bare C54-TiSi2(001) versus amorphous SiO2 with 4.1 OH per nm², initial uptake of MoCl5 after the inhibitor (dimethylamino)trimethylsilane (100 Pa; a layer with a one-molecule gap in each cell wherever it stays), precursor at 10 Pa by transition-state theory on rev-vdW-DF2//r2SCAN+rVV10 (no better than guessing on published processes) (remark: this method missed its lab check on sticking probabilities; first steps on ideal surfaces, not a film's selectivity; one patch of a glass that a learned potential made; the slab has a lower form; this approach missed its lab check on selectivity) -> orders of magnitude in uptake-rate ratio, TiSi$_2$(001) over SiO$_2$, at 250 °C 8.4